α-sodium vanadium trioxide
functional: r2SCAN
formation energy per atom: -2.50 eV per atom
experiment: formation enthalpy -1151 kJ/mol, or -2.3868 eV/atom (298 K)

In14AlSb3As12 (P1), (315) surface
functional: r2SCAN
E_surf: 0.55 J m⁻²

Mo3Ga3Ge2As (C2), (20-1) surface
functional: r2SCAN+rVV10
E_surf: 1.79 J m⁻²

orthorhombic Ba12Zr9W2O36 (Cmmm)
functional: r2SCAN
net spin moment: 0.00 μ_B/atom